compound; symmetry; method; result
Li2Zn2TeO6; C2/m; HSE06; theoretical minimum vertical gap between the valence and conduction bands 4.28 eV
CuP10; P-1; the study of doping limits (r2SCAN+rVV10, against HSE06's band edges); "CBM energy minus n-type Fermi-level pinning energy 0.35 eV; p-type pinning level E_pin − E_VBM 0.38 eV"
CuInSnS3; Cmc21; HSE06+D3; "theoretical minimum vertical gap between the valence and conduction bands 1.56 eV; theoretical band gap in the presence of spin-orbit coupling 1.43 eV; ρ 5.24 g/cm3; energy relative to competing phases 83 meV atom⁻¹"
In2SiS3; P-1; evGW0 from r2SCAN; lowest direct quasiparticle bandgap at the evGW₀ level 2.61 eV